According to DFT-r2SCAN, a Ga atom (bonded to 4 O; 3.35 Å from the defect) at interstitial H (charge +1; as a hydroxyl; nearest metals Ga at 2.4 Å, Zn at 2.5 Å, Zn at 2.7 Å, Zn at 2.7 Å and Zn at 3.2 Å) in a-InGaZnO4 (low density, 4.75 g/cc) (remark: not checked against measurements; a learned potential made the glass; without the cell's charged background, about 0.2 eV higher per unit of positive charge; with the core hole its sign may differ) has a Ga 1s binding energy shift without final-state effects, relative to the Ga average in the defect-free film of 0.09 eV and a ΔEB(Ga 1s, initial state) with respect to the same site in the defect-free cell of 0.21 eV.